Simulation summary

compound & case & functional & remark & IAO partial charge on N in the ground state [e] \\
\hline
SiO$_2$ on the Si$_3$N$_4$ substrate in model 2 & N atom (bonded to 1 H at 1.01 Å and 3 Si at 1.77 to 2.02 Å; 2.6 Å from the defect's centre; 3.0 Å into the amorphous Si3N4 from the interface) at an N dangling bond (backed by two Si) (charge -1; 1.3 Å into the amorphous Si3N4 from the interface) in a stack & DFT-HSE06 & one small model of the interface & -1.04 \\
GaN with Si$_3$N$_4$ films on its polar faces & N atom (bonded to 3 Si at 1.72 to 1.80 Å; 3.0 Å from the defect's centre; 4.2 Å into the amorphous Si3N4 from the interface at the Ga face (0001) of GaN) at an N vacancy (charge -1; 5.1 Å into the amorphous Si3N4 from the interface at the Ga face (0001) of GaN) in a stack & DFT-HSE06 & one small model of the interface; includes a wider rearrangement of the stack & -1.09 \\
nitrided SiO2 on 4H-SiC(11-20) & N atom (bonded to 3 Si at 1.69 to 1.85 Å; 1.7 Å from the defect's centre; 0.8 Å into the 4H-SiC from the interface) at a Si dangling bond (backed by two C and one N) (charge +1; 0.9 Å into the 4H-SiC from the interface) in a stack & DFT-HSE06 & one small model of the interface & -1.04 \\
Al$_{0.25}$Ga$_{0.75}$N with Si$_3$N$_4$ films on its polar faces & N atom (bonded to 2 Si at 1.64 to 1.65 Å with an angle of 151°; 3.8 Å from the defect's centre; 1.7 Å into the amorphous Si3N4 from the interface at the N face (000-1) of Al0.25Ga0.75N) at an N vacancy (charge -1; 1.4 Å into the amorphous Si3N4 from the interface at the N face (000-1) of Al0.25Ga0.75N) in a stack & DFT-HSE06 & one small model of the interface & -1.18 \\
bilayer of a-HfO$_2$ on top of a-In$_2$O$_3$ & added N atom (bonded to 1 H at 1.02 Å, 1 O at 1.40 Å and 2 In at 2.13 to 2.16 Å; 1.1 Å into the amorphous In2O3 from the interface) at an O vacancy with added NH (charge +2; 1.3 Å into the amorphous In2O3 from the interface) in a stack & DFT-HSE06 & one small model of the interface; includes a wider rearrangement of the stack & -0.44 \\
SiO2 on GaN(1-100) & N atom (bonded to 1 Si at 1.79 Å and 3 Ga at 1.96 to 2.00 Å; 0.7 Å into the GaN from the interface) in a stack & DFT-HSE06 & one small model of the interface & -0.92 \\
Al$_2$O$_3$ layer on the (0001) surface of Al$_{0.25}$Ga$_{0.75}$N & N atom (bonded to 4 Ga at 1.93 to 1.95 Å; 1.5 Å into the Al0.25Ga0.75N from the interface at the Ga face (0001) of Al0.25Ga0.75N) in a stack & DFT-HSE06 & one small model of the interface; the glass has partly ordered & -0.86 \\
Si$_3$N$_4$-covered Si(001) & N atom (bonded to 3 Si at 1.78 to 1.84 Å; 2.4 Å from the defect's centre; 2.5 Å into the amorphous Si3N4 from the interface) at an N vacancy (charge -1; 3.3 Å into the amorphous Si3N4 from the interface) in a stack & DFT-HSE06 & one small model of the interface & -1.10 \\